| Compound | Symmetry | Theory | Remark | Energy relative to the fluorite phase [meV per atom] |
|---|---|---|---|---|
| CaF2 | Pnma | HSE06 | doubtful: it includes the strain energy of another functional's geometry | 53.98 |